DFT results

1. clean GaN(0001)-(2×2) surface with Ga adatoms, neutral Sb atom on N's site, 1.05 nm² slab cell: rev-vdW-DF2//r2SCAN+rVV10 (remark: r2SCAN+rVV10 missed its lab check; includes a rearrangement of the surface) ΔE(6→4), negative when favorable -0.78 eV